Computed values

Crystal	Symmetry	Functional	Remark	ΔH_f [eV/atom]	experiment
Cu₄MnS₅	I-4, no. 82	MACE-MPA-0 (machine-learned potential)	-	-0.33	-
Ta₃Hf₂Si₄	P2₁/c, no. 14	PET-MAD-S 1.6 (machine-learned potential)	-	-0.80	-
Cr₈Mn₃Si₅	Pm-3m, no. 221	MACE-MPA-0 (machine-learned potential)	-	-0.18	-
ordered FeSi₁.₇₅Ge₀.₂₅	Imm2, no. 44	AM05	doubtful: it includes the strain energy of another functional's geometry	-0.21	-
Pd₂ScLa	P4/mmm, no. 123	r2SCAN meta-GGA	-	-0.82	-
Al₈CuCo₅Ni₂	Amm2, no. 38	MACE-MPA-0 (machine-learned potential)	-	-0.57	-
Hf6Ta2Si2GeC	C2	optB86b-vdW	doubtful: it includes the strain energy of another functional's geometry	-0.49	-
CuCo₈	I4/mmm, no. 139	r2SCAN meta-GGA	-	0.02	-
Bi₄TeSeS	P2₁/m, no. 11	r2SCAN+rVV10	doubtful: it includes the strain energy of another functional's geometry	-0.28	-
V₄Ti₃TaSi₄	I4mm, no. 107	PET-MAD-S 1.6 (machine-learned potential)	-	-0.71	-
Zr₃Si₂	P4/mbm, no. 127	GGA-PBEsol	-	-0.97	formation enthalpy = -92 kcal/mol, or -0.798 eV/atom (tetragonal)
CuAg3Cd2Ge2S2Te6	P1	GGA-PBEsol	-	-0.16	-